Task: estimate the r2SCAN+rVV10 result for Sr4BiPI2 (P2/m).
Answer: formation energy -1.55 eV per atom

Task: estimate the r2SCAN shifted to the HSE06 gap result for LaB2O4Br (P-1).
Answer: refractive index at long wavelengths 1.80, electronic permittivity 3.25, refractive index at 589 nm 1.83, birefringence at long wavelengths 0.031, birefringence at 589 nm 0.031 and Abbe number 49

Q: What does HSE give for CsCoCrF6 (C2/m)?
A: The calculated band gap is 3.67 eV.

Task: estimate the r²SCAN result for LuFeC2 (Amm2).
Answer: interband ε2 (0.5 eV) 20, interband ε2 (0.75 eV) 7.1, interband ε2 (1 eV) 6.6, interband ε2 (1.25 eV) 8.5, interband ε2 (1.5 eV) 11 and interband ε2 (2 eV) 13

Q: What does r²SCAN give for La2ScZrP4 (P2/m)?
A: The electrons per atom (filled shells, La 5d) is 2.1, the electrons per atom (filled shells, La 4f) is 0.2, the band centre from the Fermi level (filled shells, La 4f) is -2.08 eV, the electrons per atom (filled shells, Sc 3d) is 1.7, the electrons per atom (filled shells, Zr 4d) is 2.8 and the electrons per atom (filled shells, P 3p) is 3.9.

Task: estimate the r²SCAN result for YCu2ZnGa (Imm2).
Answer: bulk modulus 97 GPa

Q: What does r²SCAN give for Nb7Ru (I4/mmm)?
A: The mean Bader charge (Nb) is 0.21 e and the mean Bader charge (Ru) is -1.47 e.

Q: What does r²SCAN give for YZn3Ga (I4mm)?
A: The wavelength (dip in reflectance) is 390 nm and the reflectance (dip in reflectance) is 47 %.

Q: What does r²SCAN give for Mg14ZrGa (Amm2)?
A: The interband ε2 (0.5 eV) is 157, the interband ε2 (0.75 eV) is 94, the interband ε2 (1 eV) is 60, the interband ε2 (1.25 eV) is 51, the interband ε2 (1.5 eV) is 36 and the interband ε2 (2 eV) is 19.

Q: What does r2SCAN+rVV10 give for C13H12S2 (P21212)?
A: The shear modulus is 4.6 GPa, the Young's modulus is 12.3 GPa, the Poisson ratio is 0.32, the density is 1.45 g/cm³, the hydrostatic bulk modulus is 11.6 GPa and the universal anisotropy index is 2.9.

Q: What does r²SCAN give for Zr2NbAl (P4/mmm)?
A: The electrons per atom (filled shells, Zr 4d) is 3.1, the band centre from the Fermi level (filled shells, Zr 4d) is -1.44 eV, the electrons per atom (filled shells, Nb 4d) is 4.3, the band centre from the Fermi level (filled shells, Nb 4d) is -1.18 eV, the electrons per atom (filled shells, Al 3p) is 2.3 and the band centre from the Fermi level (filled shells, Al 3p) is -2.12 eV.

Task: estimate the r2SCAN+rVV10 result for C16H13N3 (P-1).
Answer: formation energy 0.03 eV per atom